Simulation summary

| Compound | Space group | Functional | ΔE to next VB (same spin) [eV] |
|---|---|---|---|
| triclinic nickel phosphate | #2 | r2SCAN+U | 0.05 |
| Ba2NdCu2NbO8 | P4/mmm | DFT (r2SCAN) | 0.00 |
| RbPd(SO4)2 | C2/m | DFT (r2SCAN) | 0.23 |
| LiNpBr6 | R-3 | r2SCAN+rVV10 | 0.09 |
| trigonal K3FeNp2O9 | #164 | DFT (r2SCAN) | 0.00 |
| KTcF5 | C2/c | DFT (r2SCAN) | 0.44 |
| Rb4KAg3F12 | I4/mmm | DFT (r2SCAN) | 0.00 |
| RbMgFeF6 | Imma | r2SCAN+U | 0.40 |
| monoclinic Ba2CrNbS6 | #12 | DFT (r2SCAN) | 0.00 |
| trigonal NaLi2GdBi2 | #164 | DFT (r2SCAN) | 0.22 |
| monoclinic Ag2NiF8 | #14 | r2SCAN+U | 0.05 |
| monoclinic Li2Y2NpS6 | #12 | DFT (r2SCAN) | 0.00 |
| orthorhombic Mg3MnTe4 | #31 | r2SCAN+rVV10 | 0.01 |
| Cs2MnAuSe4 | Amm2 | r2SCAN+rVV10 | 0.00 |
| monoclinic K4OsO4 | #12 | DFT (r2SCAN) | 0.00 |
| triclinic MgV4O8F4 | #1 | r2SCAN+U | 0.13 |